Simulation summary

Compound & Space group & Functional & Remark & Result \\
\hline
Sr$_2$In$_2$Bi$_2$P & C2/m, no. 12 & r2SCAN+rVV10 & metallic, and in good metals electrons carry most of the heat & K/μ 2.01; P-wave velocity V$_P$ 3.10 km/s; transverse wave speed c$_T$ 1.69 km/s; v$_m$ 1.89 km/s; characteristic Debye temperature Θ 180 K; theoretical minimum κ$_L$ 0.37 W m⁻¹ K⁻¹ \\
SrNiZn$_3$ & Pm$\bar{3}$m, no. 221 & r2SCAN & - & ε$_2$ at 3 eV excluding the intraband (Drude) term 12; ε$_2$ at 5 eV excluding the intraband (Drude) term 4.9 \\
HfTi2Ir & Immm & r2SCAN & - & Ti quadrupolar coupling constant C$_Q$ (absolute value) 15.8 MHz; highest-frequency Ti NQR line 3.19 MHz \\
FrIBr2 & R-3m & r2SCAN+rVV10 & - & K/μ 1.90; P-wave velocity V$_P$ 2.11 km/s; transverse wave speed c$_T$ 1.18 km/s; v$_m$ 1.31 km/s; characteristic Debye temperature Θ 114 K; theoretical minimum κ$_L$ 0.21 W m⁻¹ K⁻¹ \\
Cu4AuZn4 & I4/mmm & r2SCAN & - & main component V$_{zz}$ of the EFG tensor at Cu 1.73 ×10²¹ V/m²; asymmetry parameter η of the Cu EFG tensor 0.69; Cu quadrupolar coupling constant C$_Q$ (absolute value) 9.20 MHz; highest-frequency Cu NQR line 4.95 MHz; main component V$_{zz}$ of the EFG tensor at Zn -1.18 ×10²¹ V/m²; asymmetry parameter η of the Zn EFG tensor 0.84 \\
CaPd6Sb4 & P-6m2 & r2SCAN & - & shortest Pd–Sb bond length 2.61 Å; shortest Ca–Sb bond length 3.25 Å \\
Ca$_2$PdAu$_6$ & P$\bar{3}$m1, no. 164 & r2SCAN & - & main component V$_{zz}$ of the EFG tensor at Ca 0.72 ×10²¹ V/m²; asymmetry parameter η of the Ca EFG tensor 0.00; Ca quadrupolar coupling constant C$_Q$ (absolute value) 0.715 MHz; highest-frequency Ca NQR line 0.153 MHz; main component V$_{zz}$ of the EFG tensor at Pd -7.63 ×10²¹ V/m²; asymmetry parameter η of the Pd EFG tensor 0.00 \\
C10H10Br4 & P21/c & r2SCAN+rVV10 & - & convex hull distance ΔE$_{hull}$ 103 meV/atom; energy of cohesion 4.50 eV atom⁻¹; mass per unit volume 2.54 g/cc \\
Ag$_4$Au$_8$In & Pmm2, no. 25 & r2SCAN & - & ρλ along the worst axis 16.9 ×10⁻¹⁶ Ω m² \\
BaAu2Al & Pnma & r2SCAN & - & Bader partial charge averaged over Ba sites 1.33 e; Bader partial charge averaged over Au sites -1.52 e; Bader partial charge averaged over Al sites 1.71 e \\
Ca2RhGa7 & P-4m2 & r2SCAN & - & ε$_2$ at 0.5 eV excluding the intraband (Drude) term 60; ε$_2$ at 0.75 eV excluding the intraband (Drude) term 36; ε$_2$ at 1 eV excluding the intraband (Drude) term 24; ε$_2$ at 1.25 eV excluding the intraband (Drude) term 22; ε$_2$ at 1.5 eV excluding the intraband (Drude) term 17; ε$_2$ at 2 eV excluding the intraband (Drude) term 32 \\
Y5In4Ga & P4/mmm & r2SCAN & - & N(E$_F$) 0.45 per eV per atom \\
GdMoC$_2$ & Pnma, no. 62 & r2SCAN & - & Mo quadrupolar coupling constant C$_Q$ (absolute value) 3.30 MHz; highest-frequency Mo NQR line 0.891 MHz \\
Ca$_3$Au$_4$Al$_7$ & C2/m, no. 12 & r2SCAN & - & single-crystal elastic constant C44 57.0 GPa; single-crystal elastic constant C55 31.5 GPa; single-crystal elastic constant C66 41.9 GPa; single-crystal elastic constant C15 1.6 GPa; single-crystal elastic constant C25 -10.4 GPa; single-crystal elastic constant C35 5.7 GPa \\
Ti$_3$CTe$_3$ & P2$_1$/m, no. 11 & r2SCAN & - & density of states at the Fermi level with spin-orbit coupling 0.37 per eV per atom \\
MgZnTi2O6 & R3 & r2SCAN & - & single-crystal elastic constant C15 1.2 GPa \\
Y$_4$Ag$_3$ & I4/mmm, no. 139 & r2SCAN & - & theoretical energy gap 0.0 eV \\
C$_{13}$H$_8$Cu$_2$N$_2$O$_5$ & C2/c, no. 15 & r2SCAN+rVV10 & - & main component V$_{zz}$ of the EFG tensor at N -6.44 ×10²¹ V/m²; asymmetry parameter η of the N EFG tensor 0.18; N quadrupolar coupling constant C$_Q$ (absolute value) 3.18 MHz; highest-frequency N NQR line 2.53 MHz; main component V$_{zz}$ of the EFG tensor at Cu 6.71 ×10²¹ V/m²; asymmetry parameter η of the Cu EFG tensor 0.25 \\
CaRh2O4 & Fd-3m & r2SCAN & - & average electron effective mass 1.10 m₀ \\
cubic double perovskite Ba$_2$ZnReO$_6$ & - & r2SCAN & - & magnetic moment on the rhenium atom 0.45 Bohr magnetons \\
Sc5NbN6 & C2/m & HSE06 & - & theoretical energy gap 0.0 eV \\
Ba2OSe & Cmc21 & r2SCAN+rVV10 & - & convex hull distance ΔE$_{hull}$ 142 meV/atom; energy of cohesion 4.97 eV atom⁻¹; mass per unit volume 4.83 g/cc \\
Mg$_3$Ag$_4$In & P4/mmm, no. 123 & r2SCAN & - & shortest Mg–Ag bond length 2.85 Å; shortest Ag–In bond length 2.91 Å \\
PdAu$_6$Zn$_5$ & Cmmm, no. 65 & r2SCAN & - & B$_0$ 130 GPa \\